{"compound": "calcium vanadium oxide (Ca3V2O8)", "space_group": "C2/m, no. 12", "system": "substitutional Ir on the Ca site (site 1 of 2), substitution level 1/12", "method": "HSE06 hybrid DFT", "total magnetization of the cell [Bohr magnetons]": 1, "largest local magnetic moment (spin contribution) [Bohr magnetons]": 0.640}